Sc4InBiO (space group P21/m), neutral Sc vacancy (site 3 of 3), 28-atom cell by HSE => DOS within ~0.4 eV of EF 0.566 states/eV per atom
Y2Ge2Bi (space group P4/mbm), Y_{Bi} (q = 0) center, 30-atom cell by HSEsol => DOS within ~0.4 eV of EF 0.417 states/eV per atom
ZrPdGe (space group P21/m) by GGA-PBEsol => DOS within ~0.4 eV of EF 0.357 states/eV per atom, Voigt–Reuss–Hill shear modulus 85.10 GPa, Hill-averaged Young's modulus 218.3 GPa, Poisson's ratio νH in the Hill approximation 0.283, polycrystalline longitudinal sound velocity 5.608 km s⁻¹, transverse acoustic velocity vT in polycrystalline form 3.086 km s⁻¹
Ta2Nb5Pd (space group I4/mmm), Ta_{Pd} (q = 0) center, 32-atom cell by HISS => DOS within ~0.4 eV of EF 0.839 states/eV per atom
Mn5Si3 (space group P63/mcm) by r²SCAN => DOS within ~0.4 eV of EF 0.926 states/eV per atom
Ni9Zn2Sb (space group P4/mmm), Pb substituting for Sb, 1 in 4 by r²SCAN => DOS within ~0.4 eV of EF 0.761 states/eV per atom, spin polarization P close to the Fermi level -48.96 %, total spin moment ms of the cell 12.21 Bohr magnetons, maximum spin magnetic moment on a single atom 0.556 Bohr magnetons
SnSi5CGe5 (space group Pmm2), Si_{Sn} (q = 0) center, 48-atom cell by HSE => DOS within ~0.4 eV of EF 0.048 states/eV per atom
Li2IrBr4Cl2 (space group P-1) by LDA => DOS within ~0.4 eV of EF 0.638 states/eV per atom
marcasite-type RuN2, Bi_{Ru} center, 1 in 8 by r²SCAN+SOC => DOS within ~0.4 eV of EF 0.362 states/eV per atom
Sc2Rh4Cu2B (space group I4/mmm), Ga_{B} center, 1 in 4 by GGA-PBEsol => DOS within ~0.4 eV of EF 0.400 states/eV per atom
Mg2YSnN (space group P4/mmm), V_{Y} (q = 0) center, 30-atom cell by GGA-PBEsol => DOS within ~0.4 eV of EF 0.301 states/eV per atom
Rh2NiZn3 (space group P-3m1) by HSE => DOS within ~0.4 eV of EF 0.298 states/eV per atom